DFT results

HSE06 predicts that the Zr(Al)–Si(Al) complex in wurtzite AlN (P63mc) (charge +1, spin 1/2, about C1 symmetry, nucleus: Si with 4 N at 1.73 to 1.79 Å, part of the defect, 3.25 Å from the atom with the most spin) (remark: the isotropic part lacks core polarization) has a weakest principal silicon-29 hyperfine coupling of -32.3 MHz, an intermediate-magnitude principal value of the ²⁹Si hyperfine tensor of -32.9 MHz and a largest-magnitude principal component of A(²⁹Si) of -38.3 MHz.
HSE06 gives the S(C)–O(C) complex in 4H-SiC (P63mc) (4H polytype, charge +1, spin 1/2, on the hexagonal site of C and the hexagonal site of C, about C1 symmetry, nucleus: Si with 3 C at 1.83 to 1.85 Å and 1 S at 2.17 Å, 4.55 Å from the atom with the most spin) (remark: probably depends on the cell's size; sensitive to the k-mesh; rough, as it's sensitive to the k-mesh; the isotropic part lacks core polarization) a weakest principal silicon-29 hyperfine coupling of -46.6 MHz, an intermediate-magnitude principal value of the ²⁹Si hyperfine tensor of -46.7 MHz and a largest-magnitude principal component of A(²⁹Si) of -49.6 MHz.
HSE06 predicts that the Na(i)–N(O) complex in α-quartz SiO2 (charge +1, spin 1/2, about C1 symmetry, nucleus: Si with 3 O at 1.60 to 1.61 Å and 1 N at 1.73 Å, 1.73 Å from the atom with the most spin) (remark: the isotropic part lacks core polarization) has a weakest principal silicon-29 hyperfine coupling of 34.2 MHz, an intermediate-magnitude principal value of the ²⁹Si hyperfine tensor of 35.6 MHz and a largest-magnitude principal component of A(²⁹Si) of 36.6 MHz.
HSE06 predicts that Pt on Si's site next to S on Si's site in diamond cubic Si (Fd-3m) (charge +1, spin 1/2, about C1 symmetry, nucleus: Si with 3 Si at 2.34 to 2.37 Å and 1 Pt at 2.35 Å, 2.35 Å from the atom with the most spin) (remark: rough, as it's sensitive to the k-mesh; the isotropic part lacks core polarization) has a weakest principal silicon-29 hyperfine coupling of -93.8 MHz, an intermediate-magnitude principal value of the ²⁹Si hyperfine tensor of -95.4 MHz and a largest-magnitude principal component of A(²⁹Si) of -161 MHz.
HSE06 predicts that the Si(Hf)–Si(Hf) complex in HfSiO4 (I41/amd) (charge +3, spin 3/2, about C1 symmetry, nucleus: Si with 4 O at 1.60 to 1.67 Å, part of the defect, 4.03 Å from the atom with the most spin) (remark: the isotropic part lacks core polarization) has a weakest principal silicon-29 hyperfine coupling of -0.25 MHz, an intermediate-magnitude principal value of the ²⁹Si hyperfine tensor of 0.26 MHz and a largest-magnitude principal component of A(²⁹Si) of 0.30 MHz.
HSE06 predicts that a Hg(Si) center in beta-Si3N4 (charge 0, spin 1, about Cs symmetry, nucleus: Si with 4 N at 1.71 to 1.73 Å, 1.73 Å from the atom with the most spin) (remark: the isotropic part lacks core polarization) has a weakest principal silicon-29 hyperfine coupling of 13.5 MHz, an intermediate-magnitude principal value of the ²⁹Si hyperfine tensor of 13.6 MHz and a largest-magnitude principal component of A(²⁹Si) of 14.0 MHz.